Simulation summary

According to HSE06 on r2SCAN+rVV10 geometries, 6L WSe$_2$ with AbA/CaC/BcB/CaC/AbA/BcB stacking (sites lettered from the bottom, anions in capitals) (remark: not checked against measurements) has an E$_v$(Γ) vs. top-surface vacuum level of -5.306 eV, a VBM weight on layer 1 from the bottom of 2 %, a VBM weight on layer 2 from the bottom of 7 %, a VBM weight on layer 3 from the bottom of 14 %, a VBM weight on layer 4 from the bottom of 30 % and a VBM weight on layer 5 from the bottom of 36 %.
According to HISS, antimony replacing nitrogen (Sb$_{N}$) in wurtzite AlN (No. 186) (net spin 1 μB at charge +1 and 0 μB at charge 0) (remark: the carrier changes its orbital on the way; such barriers missed their lab check, and real ones can be far lower) has a non-radiative hole-capture barrier by Marcus theory, starting from charge state 0 of 0.74 eV.
According to rev-vdW-DF2 on r2SCAN+rVV10 geometries, isolated H$_2$S molecule on an unsupported 1H-MoS$_2$ monolayer containing a vacancy of one Mo together with all six of its S neighbours (dissociated and chemisorbed) (remark: one such state, which may not be the lowest) has a magnetic moment from the integrated net spin density of 2 μB, a max. antiparallel local moment (PAW sphere, absolute value) of 0.20 μB and a largest site-projected magnetic moment, absolute value within its PAW sphere of 0.47 μB.
At the PBEsol on HSE06 geometries level, the scandium–carbon complex (Sc$_{Si}$–C$_{i}$) in 4H-SiC (4H polytype, charge 0, spin 1/2, on the quasi-cubic site of Si, about Cs symmetry, nucleus: Si with 4 C at 1.75 to 1.86 Å, 2.82 Å from the atom with the most spin) shows a net unpaired spin inside the atomic Voronoi polyhedron of 0.053 electrons.
According to LAK on r2SCAN geometries, InAs (F-43m) with Sn replacing 1.56% of the As atoms (2.8×10²⁰ cm⁻³) (periodic array of neutral dopants, at the undoped r2SCAN+rVV10 lattice, no spin-orbit coupling) (remark: not checked against measurements; its carriers are neither clearly free nor bound) has a spin magnetic moment per dopant atom of 0.27 μB, a magnetic moment of the tin atom of 0.04 μB and a magnetization on the sites adjacent to Sn of 0.02 μB.
According to RPBE//r2SCAN+rVV10, the ligand transfer F* + BCl3 → Cl* + BFCl2, which hands Cl to a top Ga atom (originally bonded to 5 F; already with 1 Cl in place of as many F) on fivefold-coordinated site on GaF$_3$(01$\bar{1}$2) (2.01 nm² cell) (remark: not checked against measurements; other bonds change too; the ligand ends on another atom) has an energy change of reaction, separated reactants to products after desorption of -0.95 eV and a ΔE$_{des}$ of the gaseous product of -1.00 eV.
According to HSE06 hybrid DFT, the gallium–nitrogen complex (Ga$_{Zr}$–N$_{O}$) in monoclinic ZrO$_2$ (charge +1, spin 1/2, on the O site with 3 Zr at a mean 2.09 Å, about C1 symmetry, nucleus: Zr with 6 O at 2.03 to 2.30 Å and 1 N at 2.23 Å, 2.23 Å from the atom with the most spin) (remark: this charge is never the stable one) has a ⁹¹Zr quadrupole coupling constant C$_Q$ of -53.2 MHz, a η$_{EFG}$ of 0.39, a net unpaired spin inside the atomic Voronoi polyhedron of -0.011 electrons, a net s-electron spin within the atom's projector augmented-wave sphere of -0.002 electrons, a p-orbital spin population in the atom's PAW sphere of -0.001 electrons and an atomic d spin population ρ$_d$ (PAW sphere) of -0.009 electrons.
At the DD-r2SCAN + one-dimensional multiphonon theory with HSE06 coupling level, iron replacing yttrium (Fe$_{Y}$) in cubic Y$_2$O$_3$ (No. 206) (on the Y site with 6 O neighbours at a mean 2.28 Å, net spin 4 μB at charge -1 and 3 μB at charge -2, in a metastable form at charge -1) (remark: a lower electronic state was found; a real capture probably passes through an excited state; such values missed their lab check badly, and real capture can be far faster) shows a direct MPE electron capture cross section at 300 K (initial charge -1) of 1.7e-18 cm².
According to r2SCAN+rVV10, a gain peak (mostly the symmetric C-H stretch of CH3 bonded to C) in the infrared difference spectrum (after less before, reacting groups only, field normal to the surface, 20 cm-1 line width) of the step O-H* + Hf(OiPr)4 → O-Hf(OiPr)3* + iPrOH on Q³ α-cristobalite SiO$_2$(101) surface (4.9 SiOH nm⁻²) (1.6 nm² cell) (remark: such values missed their lab check in r2SCAN+rVV10; the product may have lower forms) has a harm. freq. of 3014 cm^-1.
According to rev-vdW-DF2, the reaction Ir(EtCp)(cod)* → Ir(cyclo[CCH2CH2CHCHCH2CH2CH])(EtCp)* + H* on Ir(211) precovered with 7.7 O per nm² (1.82 nm² cell, cod: 1,5-cyclooctadiene) (remark: the barrier may be too high, as the path starts above the reactants' lowest state) has a C-H separation at the saddle point for the dissociating bond of 1.59 angstrom, a transition-state imaginary-mode wavenumber with immobile slab atoms, sign dropped of 845 cm^-1, a Bader charge on the adsorbate in the transition state (net) of 0.56 e and a zero-point energy correction to the forward activation energy of -0.22 eV.
According to DFT (PBEsol), Hf migration by the interstitial mechanism in anatase TiO2 (I41/amd) (path: the lowest for long-range travel, charge +4) (remark: not checked against measurements) has a diffusion energy barrier of 1.89 eV, an activation volume for migration (positive when the barrier increases with pressure) of -2.5 Å3, a strain derivative of the migration barrier for biaxial strain in the (001) plane (tensile positive) of 31 meV/%, a minimum strain derivative of the migration barrier over orientations, uniaxial stress along [100] (tensile strain positive) of -90 meV/% and a largest (most positive) strain coefficient of the migration energy among orientations, under uniaxial tension along [100] of 116 meV/%.
At the PBE0-D3(BJ)//ωB97X-D3(BJ) level, the gas-phase protolysis Ti(CH3)Cl3 + (CH3)2NNH2 → Ti(CH3N(CH3)NH)(CH3)Cl2 + HCl (remark: the same calculation in ωB97M-V missed its lab check on activation energies; the saddle lies below the separated products) shows a H(TS) − H(separated reactants) at 298 K on the singlet (S = 0) surface of 8.5 kJ/mol.
According to r2SCAN ΔSCF on r2SCAN+rVV10 geometries, a surface Au atom (bonded to 9 Au, and to Cl of the adsorbate; level with the adsorbate-free surface's top heavy atom; one of 3 alike) beside the adsorbed product of the step SiH2Cl2 → SiH2Cl* + Cl* on adsorbate-free Au (111) facet (coverage 0.86 per nm²) (remark: its lab check passed, but had no case like this; the real surface's full reconstruction is left out; the product may have lower forms) has a BE(Au 4f7/2) relative to the Fermi edge with single-line experimental calibration of 83.53 eV, a XPS chemical shift of Au 4f7/2 from the substrate component of -0.41 eV, an Au 4f7/2 CLS in the initial-state approximation, relative to the substrate peak of -0.40 eV and an Au 4f7/2 final-state shift vs. the substrate line of -0.01 eV.
According to r2SCAN meta-GGA, a Zn atom (bonded to 4 O; 3.10 Å from the defect) at an O vacancy with one H 3.7 Å away (charge -1; as H on metal; the missing O was bonded to 1 In, 1 Ga and 2 Zn; the metals nearest to the vacant site are Zn at 1.6 Å, In at 2.0 Å, In at 2.2 Å, Zn at 2.3 Å and Ga at 3.0 Å) in amorphous phase of In-Ga-Zn-O with 4:2:3 cation stoichiometry (remark: such values missed their lab check; a learned potential made the glass; it may ionize in a larger cell; metals trap two of the electrons, and in HSE06 such forms are almost never as stable as charge +1) has a nuclear quadrupole coupling constant C_Q of ⁶⁷Zn of 15.5 MHz and a quadrupolar asymmetry of 0.07.
According to r2SCAN meta-GGA, an In atom (bonded to 5 O; 3.39 Å from the defect) at interstitial H (charge -1; as H on metal; nearest metals In at 1.9 Å, In at 2.0 Å, Ga at 3.0 Å, Ga at 3.2 Å and In at 3.4 Å) in amorphous phase of In-Ga-Zn-O with 2:3:1 cation stoichiometry (remark: not checked against measurements; a learned potential made the glass; the structure isn't a minimum in HSE06; usually not the lowest form at this charge; without the cell's charged background, about 0.2 eV higher per unit of positive charge; with the core hole its sign may differ) has an initial-state chemical shift of the In 1s binding energy from its mean in the defect-free film of 0.17 eV and an initial-state contribution to the In 1s binding energy shift, referenced to the same atom with no defect present of 0.05 eV.
At the HSE06 on r2SCAN geometries level, an O atom (bonded to 3 In at 2.07 to 2.19 Å) in amorphous phase of In-Ga-Zn-O with 5:1:3 cation stoichiometry (defect-free, quenched sample 6) (remark: such values missed their lab check; a learned potential made the glass) shows a C_Q(¹⁷O) of 3.75 MHz.
At the PBE0-D3(BJ)/SMD//B3LYP-D4 level, the MoO$_2$(OH)-NHMoO$_2$OH + H$_3$O⁺ acid hydrolysis reaction (aq, Mo–N cleavage, cluster model of oxidized Mo nitride surface) (3 further explicit waters, etchant at 1 mol/L, hydrolysis) (remark: this method missed its lab check; includes the metal's uptake of water; the metal may hold too few waters; forms with a further bridge, which can be much lower, were left out) shows a relative Gibbs energy of the pre-reactive complex (25 °C, separated reactants as zero) of 14.6 kJ/mol, a transition-state Gibbs energy with respect to the separated reactants (Mo–N scission, 25 °C) of 38.4 kJ/mol and a Gibbs energy ΔG of the post-reactive complex relative to the reactants at infinite separation (25 °C) of -48.2 kJ/mol.
According to r2SCAN meta-GGA, tetragonal SnO$_2$ (No. 136) (rutile-type structure, in tension along [001], other stresses relaxed) has a [100] lateral strain at a longitudinal tensile strain of 1% of -0.3 %, a [100] lateral strain at a longitudinal tensile strain of 2.5% of -0.9 %, a [100] lateral strain at a longitudinal tensile strain of 5% of -1.7 %, a [100] lateral strain at a longitudinal tensile strain of 7.5% of -2.5 %, a [100] lateral strain at a longitudinal tensile strain of 10% of -3.2 % and a [100] lateral strain at a longitudinal tensile strain of 12.5% of -4.0 %.
According to HSE06 hybrid DFT, La on Hf's site next to Zr on Hf's site in monoclinic HfO2 (P21/c) (charge +1, spin 1, about C1 symmetry, nucleus: Hf with 7 O at 2.02 to 2.45 Å, 5.06 Å from the atom with the most spin) (remark: the isotropic part lacks core polarization) has a principal component of A(¹⁷⁷Hf) with the smallest absolute value of -10.7 MHz, an intermediate-magnitude principal value of the ¹⁷⁷Hf hyperfine tensor of -11.3 MHz and a hafnium-177 hyperfine interaction tensor eigenvalue farthest from zero of -12.5 MHz.
At the HSE06 on r2SCAN+rVV10 geometries level, antipolar o-HfO$_2$ (Pbca) with 6.25% of cation sites occupied by La and 6.25% by Ta (clamped to the polar phase's (001) plane at 0% biaxial strain, in its own lowest orientation, one quasi-random Hf28La2Ta2O64 cell) (remark: not checked against measurements) shows a theoretical E$_g$ (counting any defect levels) of 5.24 eV.
According to r2SCAN on HSE06 geometries, palladium replacing zinc (Pd$_{Zn}$) in zincite (ZnO) (charge 0, spin 1, about Cs symmetry, nucleus: O with 4 Zn at 1.97 to 1.99 Å, 5.11 Å from the atom with the most spin, mean of 3 alike) (remark: in a test radical the isotropic part was over 25% off the all-electron value) has a ¹⁷O hyperfine coupling (A$_{xx}$ + A$_{yy}$ + A$_{zz}$)/3 of -1.58 MHz and an anisotropic part b of the ¹⁷O hyperfine interaction (A∥ = a$_{iso}$ + 2b) of -0.48 MHz.
At the PBEsol (partly with r2SCAN force constants) + T-matrix and Boltzmann transport level, Al on Zn's site in ZnTe (F-43m) (charge +1, no free-carrier scattering, 1e20 defects/cm³) (remark: the same calculation in r2SCAN missed its lab check on dopants that give free carriers; the defect's scattering is probably a little low) shows an average inverse relaxation time for phonon-defect scattering at 0.5 THz of 0.023 ns⁻¹, an average inverse relaxation time for phonon-defect scattering at 1 THz of 0.62 ns⁻¹, an average inverse relaxation time for phonon-defect scattering at 1.5 THz of 11 ns⁻¹ and an average inverse relaxation time for phonon-defect scattering at 2 THz of 23 ns⁻¹.
At the ωB97X-D3(BJ) level, the gas-phase protolysis SiH2FN(CH3)2 + HF → SiHF2N(CH3)2 + H2 shows a length of the first reactant's silicon–hydrogen bond undergoing reaction of 1.48 angstrom, a Mayer bond order of the first reactant's reacting silicon–hydrogen bond of 0.95, a Si partial charge in the first reactant (Hirshfeld scheme) of 0.43 e, a length of the reacting H–F bond in the second reactant of 0.93 angstrom and a BO_Mayer(H–F) of the reacting bond in reactant 2 of 0.97.
According to r2SCAN meta-GGA, a Ga atom (neighbours O at 1.82, 1.83, 1.83 and 1.98 Å; nearest metal Ga at 3.00 Å; 4.38 Å from the defect) at an O vacancy with one H 3.2 Å away (charge 0; as H on metal; the missing O was bonded to 2 Ga and 1 Zn; the metals nearest to the vacant site are Ga at 1.6 Å, Zn at 1.7 Å, Zn at 2.6 Å, Ga at 3.1 Å and Ga at 3.2 Å) in amorphous Ga-Zn oxide (Ga:Zn = 1:1) (remark: a learned potential made the glass; this form is never the stable one in HSE06) has a s-channel spin population in the atom's projector augmented-wave sphere of 0.001 electrons, a p-orbital spin population in the atom's PAW sphere of 0.002 electrons and a n$_d$↑ − n$_d$↓ in the atom's PAW sphere of 0.001 electrons.